Simulation summary

* Ca2IN2 [C2/c]: PET-OMat-S (machine-learned potential) (remark: without LO-TO splitting) highest phonon wavenumber at q = 0 (without LO–TO splitting) 1240 cm⁻¹
* Ni5Sn(100) slab [Cmmm], t_film = 5.5 Å: HSE (remark: doubtful) electron work function 4.44 eV
* NbVAu [Cmmm]: HSE cell volume per atom 16.0 Å³ per atom
* Rh6CuAg7 [Amm2]: GGA-PBEsol DOS within ~0.4 eV of E_F 0.945 states/eV per atom, spin polarisation of the electronic states near the Fermi level -5.23 %, highest spin magnetic moment among all atomic sites 0.314 Bohr magnetons, mixing enthalpy with respect to I4/mmm Rh3Cu4 and I4/mmm Rh3Ag4 13.34 meV atom⁻¹
* BiIn3Te6, neutral Te-on-In antisite defect (6-fold site) in a sheet, simulation box of 40 atoms: LDA (remark: doubtful) electron work function 4.47 eV
* Ag2HgS2Se2Sn [Fmm2], substitutional Ta impurity at the Sn site, sublattice concentration 1/4: r²SCAN unit-cell edge length a 8.273 Å, cell parameter along the b axis 8.539 Å, c-axis length 11.94 Å, average distance from the impurity site to the 4 nearest atoms 2.362 Å, volume change per atom -0.130 %
* CeLi2N2 [P-3m1], substitutional S impurity at the N site, sublattice concentration 1/12: r²SCAN net spin magnetisation per cell 1 Bohr magnetons, highest spin magnetic moment among all atomic sites 0.341 Bohr magnetons
* CN4NbTi4 [R-3m]: HSEsol DOS within ~0.4 eV of E_F 0.299 states/eV per atom
* AuSb2Sn3 [I4/mmm], neutral missing Sb atom, simulation box of 30 atoms: r²SCAN average nearest-neighbor outward relaxation at the defect site 0.035 Å, largest displacement of a host atom 0.206 Å
* Y5Al3C4 [P4/mbm], Si substituting for C (next to 1 Al), 1 in 16: PET-MAD-S 1.6 (machine-learned potential) ΔE_sub 1.82 eV
* VPd2Zn [P4/mmm], neutral Zn vacancy, 32-atom cell, from the pure elements: HSE (remark: doubtful: it includes the strain energy of another functional's geometry) defect formation enthalpy ΔH_f 1.74 eV
* Pt2S3Se3Ta [Cm], two-dimensional crystal, N = 2 layers: rVV10 calculated band gap E_g 0.00 eV
* SSe3SnTi [Cm]: r²SCAN (remark: doubtful: it includes the strain energy of another functional's geometry) E_form -0.83 eV atom⁻¹
* LiC2HO2 [P-1], (010) surface, 4.7 Å film: HSE06@PBE EA 2.83 eV
* BeTe2Zn [Pmc21]: DD-RSH-CAM calculated largest gap near E_F 2.671 eV, calculated HOMO-LUMO gap 2.671 eV
* C2CrSc2 [C2/m], substitutional Co impurity at the Cr site, sublattice concentration 1/6: SevenNet-0 (machine-learned potential) ΔE_sub -0.12 eV